Simulation summary

With r²SCAN, we obtain for orthorhombic RhNdSi2 (Cmcm, orthorhombic) a Nd-5d N(EF) per eV per Nd atom of 0.63, a Rh-4d N(EF) per eV per Rh atom of 0.37 and a Si-3p N(EF) per eV per Si atom of 0.29.
Calculations on orthorhombic Ir4MgB3 (Pmmm, orthorhombic) with r²SCAN yield an Ir-5d N(EF) per eV per Ir atom of 0.37 and a B-2p N(EF) per eV per B atom of 0.10.
With r²SCAN, we obtain for hexagonal Bi2AlSc6 (P-62m, hexagonal) a Sc-3d N(EF) per eV per Sc atom of 0.84, an Al-3p N(EF) per eV per Al atom of 0.13, a Bi-6s N(EF) per eV per Bi atom of 0.002 and a Bi-6p N(EF) per eV per Bi atom of 0.054.
With r²SCAN, we obtain for orthorhombic ZrHfSi2 (Pmc21, orthorhombic) a Hf-5d N(EF) per eV per Hf atom of 0.31, a Zr-4d N(EF) per eV per Zr atom of 0.33 and a Si-3p N(EF) per eV per Si atom of 0.060.
With r2SCAN+rVV10, we obtain for monoclinic CoLa2 (C2/m, monoclinic) a La-5d N(EF) per eV per La atom of 0.53, a La-4f N(EF) per eV per La atom of 0.058 and a Co-3d N(EF) per eV per Co atom of 0.33.
With r²SCAN, we obtain for orthorhombic GaY4CSb (Cmcm, orthorhombic) an Y-4d N(EF) per eV per Y atom of 0.15, a Ga-4s N(EF) per eV per Ga atom of 0.005, a Ga-4p N(EF) per eV per Ga atom of 0.13, a C-2p N(EF) per eV per C atom of 0.022, a Sb-5s N(EF) per eV per Sb atom of 0.003 and a Sb-5p N(EF) per eV per Sb atom of 0.017.
With r2SCAN+rVV10, we obtain for monoclinic PdBa4TeI2 (P2/m, monoclinic) a Ba-5d N(EF) per eV per Ba atom of 0.79, a Pd-4d N(EF) per eV per Pd atom of 0.090, a Te-5s N(EF) per eV per Te atom of 0.007, a Te-5p N(EF) per eV per Te atom of 0.054 and an I-5p N(EF) per eV per I atom of 0.040.
Calculations on monoclinic MoWTi2C3 (Cm, monoclinic) with r²SCAN yield a Ti-3d N(EF) per eV per Ti atom of 0.32, a W-5d N(EF) per eV per W atom of 0.60, a Mo-4d N(EF) per eV per Mo atom of 0.74 and a C-2p N(EF) per eV per C atom of 0.098.